compound, system, functional, remark, transition-state Mo–Cl distance (reacting atoms) [Å], transition-state Mo–Rh distance (reacting atoms) [Å], transition-state Cl–Rh distance (reacting atoms) [Å]
"Rh (111), bare", "reaction MoCl5 → MoCl4* + Cl* at a full inhibitor layer of aniline (bound by aniline → C6H6N* + ½ H2; 3.0 per nm²), less one molecule per cell,, 0.99 nm² cell", r2SCAN+rVV10, "other bonds change too; r2SCAN+rVV10's magnetism here may be an artefact; the inhibitors move aside, over an unknown barrier", 2.76, 2.60, 2.71